Computed values

When the reaction O-H* + SiMe3(NC4H8) → O-SiMe2(NC4H8)* + CH4 (first ligand exchange) on amorphous SiO2 with an areal OH density of 4.1 groups/nm² (1.45 nm² surface cell) is calculated with r2SCAN+rVV10 (remark: one patch of a glass that a learned potential made; the reference surface relaxed to a lower form), the Bader partial charge of the reacting oxygen atom at the transition state is -1.53 e, the Bader partial charge of the reacting hydrogen atom at the transition state is 0.41 e, the Bader partial charge of the reacting silicon atom at the transition state is 2.97 e and the Bader partial charge of the reacting carbon atom at the transition state is -0.64 e.